MgSn₂O₅ (Cmcm) (temperature: 300, carriers: electrons, doping: 19) was studied in r²SCAN's bands with HSE06's correction to the gap (with spin-orbit coupling), where its theoretical band gap with spin-orbit coupling equals 3.61 eV.
Within r²SCAN, harmonic, MnP-type PdSi (Pnma) is found to have a lowest optical phonon at Γ (negative if imaginary) by r2SCAN of 87 cm⁻¹, a highest phonon at Γ without the LO shift by r2SCAN of 378 cm⁻¹, a lowest phonon among the waves that double the cell (negative if imaginary) by r2SCAN of 69 cm⁻¹, a most imaginary phonon (negative, or 0 if there is none) by r2SCAN of 0 cm⁻¹, a top of the phonon spectrum by r2SCAN of 383 cm⁻¹ and a mean phonon frequency by r2SCAN of 208 cm⁻¹.
Within r²SCAN+rVV10, Gd2MoO6 (C2/c) (remark: the magnetic order is undecided) is found to have a net moment of 0.00 μB/atom.
Within r²SCAN+U, V₂SiO₄ (C2/m) is found to have an energy of formation of -2.33 eV/atom.
Within r²SCAN, a dilute S dopant in WC-type NbN is found to have a heat of solution of S on N's site of 0.00 eV, a heat of solution of S on N's site at saturation of 1.91 eV and a change of volume by one atom of S on N's site of 9.6 Å³.
The (10-10) surface of Hf2CdN (P63/mmc) was studied in r²SCAN, where its surface energy equals 1.73 J/m2.
Within r²SCAN, PtAs(101̄1) surface (P6₃/mmc) is found to have a work function of 5.02 eV.
Mn₂Ge (P6₃/mmc) was studied in r²SCAN, where its density equals 7.01 g/cm³, its energy above competing phases equals 29 meV/atom, its cohesive energy equals 3.60 eV/atom and its states at Fermi level equals 0.41 per eV per atom.
Within r²SCAN+rVV10, AuSb (Pmma) is found to have a volume of 22.3 Å³/atom.
Within band alignment (HSE06, as a correction to r²SCAN+rVV10), the (20-1) surface of Hg5Br2 (C2/c) is found to have a margin for making hydrogen at pH 7 by HSE06 of -0.29 eV, a margin for making oxygen at pH 7 by HSE06 of 0.04 eV and a limiting margin for splitting neutral water by HSE06 at the most stable face of -0.29 eV.
The (001) surface of GdZrP (I4/mmm) was studied in r²SCAN, where its surface energy equals 1.03 J/m2.
Within r²SCAN, the point defect V_Ga× in Cs₃GaSe₃ (P2₁/c) (Ga-rich) is found to have a defect formation energy of 3.66 eV.